DFT results

formula	symmetry	method	enthalpy of formation [eV per atom]	observed
Mn2HF3	P42/m, No. 84	r2SCAN meta-GGA	-2.14	-
Ca(OH)Br	P63mc	r²SCAN+rVV10	-2.19	-
IrZn2	I4/mmm, No. 139	r2SCAN meta-GGA	-0.23	-
ScCrS3	P6322, No. 182	HSE06 hybrid DFT	-1.53	-
La2(SeO3)3 (lanthanum selenite)	Cc, No. 9	r2SCAN meta-GGA	-2.03	La2(SeO3)3 (Pnma): formation enthalpy -2852.2 kJ/mol (powder, 298.15 K, anhydrous crystalline, solution calorimetry)
CaYTe2	P4/mmm, No. 123	r2SCAN meta-GGA	-1.71	-
Tb2Ni6GaAl9	P6/mmm, No. 191	DFT (PBEsol)	-0.61	-
CoGe2 (cobalt digermanide)	Fm-3m, No. 225	DFT (PBEsol)	-0.21	-
BiNb3O9	Pc, No. 7	HSE06 hybrid DFT	-2.45	-
Y4Te2Se3	P-3m1, No. 164	vdW-DF3-opt2	-1.67	-
TlBiHfTiO6	R3m, No. 160	r2SCAN meta-GGA	-2.51	-
CaCo2Cu2	I4/mmm, No. 139	r2SCAN meta-GGA	0.28	-